DFT results

formula, space group, case, theory, remark, result
MgZnGa2Al2O8, Imm2, -1.5% biaxial strain in the (001) plane, PBE0, -, calculated band gap 6.21 eV
Cr6GaGe, Pm-3, -, MACE-MPA-0 (machine-learned potential), -, lowest optical phonon at the zone centre (negative if imaginary) 152.8 cm⁻¹
La₂Y₃ScSe₉, P3m1, -, SevenNet-0+D3(BJ) (machine-learned potential), -, elastic constant C44 37.92 GPa; Poisson's ratio (Hill average) 0.376; longitudinal speed of sound in a polycrystal 3.603 km/s; transverse speed of sound in a polycrystal 1.604 km/s; elastic Debye temperature 181.6 K
FeCo2PtN, P4/mmm, -, HSE12, -, net magnetic moment 1.45 μB per atom
Sc3Se2S2, C2/m, +1% uniaxial strain along [010], PET-OMat-S (machine-learned potential), -, volume 22.6 Å³ per atom
spinel CdGa2O4, Fd-3m, at 4 GPa, DFT (PBEsol), -, elastic constant C44 84.04 GPa; Poisson's ratio (Hill average) 0.368; longitudinal speed of sound in a polycrystal 6.291 km/s; transverse speed of sound in a polycrystal 2.873 km/s; elastic Debye temperature 430.2 K
SnInBiTe₄, -, two-dimensional structure, DFT (PBEsol), -, lattice constant a 4.319 Å; mean distance to the nearest neighbour 3.016 Å; height between the outermost atoms 10.83 Å; shortest distance from Bi to its first shell of neighbours 3.030 Å; longest distance from Bi to its first shell of neighbours 3.233 Å
In₄Al₃As₄P₃, R3m, -, r2SCAN meta-GGA, -, volume 24.9 Å³ per atom
La₂NiCu, Amm2, [100]–[001] shear strain: +6.75%, r2SCAN meta-GGA, -, mean distance to the nearest neighbour 2.781 Å; shortest distance from Ni to its first shell of neighbours 2.637 Å; longest distance from Ni to its first shell of neighbours 3.422 Å
Cs₃SO₄H, P-43m, at the lattice parameters of Cs₃SO₄F, HSE06 hybrid DFT, -, bulk modulus 21 GPa
Ni₄In₃Sn₃, P3m1, -, r2SCAN meta-GGA, -, formation energy -0.15 eV per atom
Ru₄CuPt₃Al₈, I4/mmm, -, PET-OMat-S (machine-learned potential), -, formation energy -0.81 eV per atom
C4N5S3, P-1, at 4 GPa, DFT-LDA, -, density of states within about 0.4 eV of the Fermi level 0.149 states/eV per atom
Ba4CuAgO8, Cmmm, -, HSE06 hybrid DFT, -, calculated band gap 0.00 eV
PbGd₂NiO₅, Immm, -, PET-OMat-S (machine-learned potential), without LO-TO splitting, highest zone-center phonon frequency 724 cm⁻¹
MgGa2SiAs4, Aem2, -, HSE06 hybrid DFT, -, volume 23.1 Å³ per atom